DFT results

[DD-r2SCANH] 33R-silicon carbide: calculated minimum direct band gap = 4.418 eV; vs experiment: SiC (3C, F-43m): smallest direct gap 6.0 eV (298 K)
[TASK] HgCd₆Se₃Te₄ [R3m]: calculated minimum direct band gap = 1.022 eV
[M06] AlGaLi₂O₄ [I4̄]: calculated minimum direct band gap = 6.779 eV
[PBEsol] Ga₃NP₂ [I4̄m2], -3% strain along [001], no Poisson relaxation: calculated minimum direct band gap = 0.390 eV